Crystal; Space group; Case; Functional; Remark; Result
HfMoCN; #156; Ti-on-Hf substitution (Ti(Hf)), 1/9 substitution; PBE; -; DOS within ~0.4 eV of EF 0.386 states/eV per atom
ordered W0.5Mo0.5GeSi; #99; vanadium-on-W substitution, 1/4 substitution; PBE; -; DOS within ~0.4 eV of EF 0.245 states/eV per atom
Hf3Si3P8; #44; neutral P vacancy (V(P)) (site 3 of 4), calculated in a cell of 28 atoms; PBEsol; -; DOS within ~0.4 eV of EF 0.351 states/eV per atom
AlTaCSi; R3m; neutral Ta vacancy, 28-atom cell; r2SCAN; -; DOS within ~0.4 eV of EF 0.270 states/eV per atom
Ta5Ge3; #140; As-on-Ge substitution (As(Ge)) (10-fold site), doped with 16.7% arsenic; LAK; -; DOS within ~0.4 eV of EF 0.393 states/eV per atom
ordered Hf0.25Zr0.75AlN2; #164; -; PBE; -; "DOS within ~0.4 eV of EF 0.240 states/eV per atom; mixing energy relative to ZrAlN2 and HfAlN2 in the P-3m1 structure -1.426 meV/atom"
Ag5Pb2O6; #162; -; r2SCAN; -; DOS within ~0.4 eV of EF 0.101 states/eV per atom
CaSb2; #11; Ga-on-Sb substitution (Ga(Sb)) (6-fold site), 1/16 substitution; PBEsol; -; DOS within ~0.4 eV of EF 0.312 states/eV per atom
LaAu; Cmcm; Ag substituting for Au, under -0.5% of biaxial strain in the (001) plane, 1 in 12; vdW-DF; -; DOS within ~0.4 eV of EF 0.846 states/eV per atom
ordered Al3Si0.5Ge0.5; #187; Zn-on-Ge substitution (Zn(Ge)), doped with 25% zinc; PBE+D3; -; DOS within ~0.4 eV of EF 0.420 states/eV per atom
WRuSi; #157; neutral Si vacancy (V(Si)) (9-fold site), calculated in a cell of 27 atoms; PBEsol; doubtful: the average over energy may be far from the value at the Fermi level itself, and can even change the other way; DOS within ~0.4 eV of EF 0.826 states/eV per atom
CuPt-ordered In0.5Ga0.5Sb; -; -; LDA; -; DOS within ~0.4 eV of EF 0.054 states/eV per atom